{"formula": "CaPdAu", "sg": "C2/m", "case": "neutral Pd vacancy, 36-atom cell", "xc": "r²SCAN", "average outward movement of the atoms coordinating the defect site [Å]": -0.043, "maximum displacement of a host atom from its unrelaxed position [Å]": 0.057}
{"formula": "TiCo4Ge6", "case": "(100) surface slab, about 9 Å thick (on the ordered crystal's own axes), with Pd for the outermost Co", "xc": "r²SCAN", "electronic density of states near the Fermi level (within about 0.2 eV) [states/eV per atom]": 0.589}
{"formula": "VNi2Ga(110) slab", "sg": "#123", "case": "7.4 Å film", "xc": "GAM", "electronic density of states near the Fermi level (within about 0.2 eV) [states/eV per atom]": 0.932}
{"formula": "Ca3CoIn3Sn2", "sg": "#189", "xc": "r²SCAN", "electronic density of states near the Fermi level (within about 0.4 eV) [states/eV per atom]": 0.484}
{"formula": "Ti3Cu2O", "sg": "#213", "case": "V_Ti^{0} center, 24-atom cell, from the pure elements", "xc": "r²SCAN", "formation energy E_f [eV]": 1.64}
{"formula": "ZnMoO4", "sg": "#12", "case": "N_O center (site 3 of 5), 1 in 16", "xc": "GGA-PBEsol", "net spin magnetisation per cell [μ_B]": 1, "highest spin moment of any atom [μ_B]": 0.623}
{"formula": "Sc2TeS(11-20) slab", "sg": "#160", "case": "3.8 Å film", "xc": "PET-OMAD-S (machine-learned potential)", "surface formation energy [J/m^2]": 0.89}
{"formula": "ScInAl(11-20) slab", "sg": "#187", "case": "7.0 Å film", "xc": "N12-SX", "computed electronic band gap [eV]": 0.00}
{"formula": "SrRhSn", "sg": "P4/nmm", "case": "(100) surface, 11.2 Å film", "xc": "WC", "remark": "doubtful: it includes the strain energy of another functional's geometry", "surface formation energy [J/m^2]": 0.81}
{"formula": "PtPd2Au", "sg": "#166", "xc": "HSE12s", "electronic density of states near the Fermi level (within about 0.2 eV) [states/eV per atom]": 0.865, "Fermi-surface average of v_F [10⁵ m/s]": 4.302}
{"formula": "MnV5B8", "sg": "C2", "xc": "SevenNet-0 (machine-learned potential)", "Hill-averaged shear modulus G_H [GPa]": 102.0, "VRH Young's modulus [GPa]": 270.1, "highest Γ-point phonon frequency of the simulation cell [cm⁻¹]": 794.1, "energy of mixing ΔE_mix (reference states: Mn3B4 and V3B4, both in space group Immm) [meV atom⁻¹]": -10.27, "Poisson's ratio (Voigt–Reuss–Hill average)": 0.324, "v_L (polycrystal) [km/s]": 8.356}
{"formula": "CoPtCu2", "sg": "P4mm", "xc": "MACE-MPA-0 (machine-learned potential)", "C44 [GPa]": 102.9, "Poisson's ratio (Voigt–Reuss–Hill average)": 0.308, "v_L (polycrystal) [km/s]": 4.599, "polycrystalline shear wave velocity [km/s]": 2.422, "Debye temperature from elastic constants [K]": 344.3}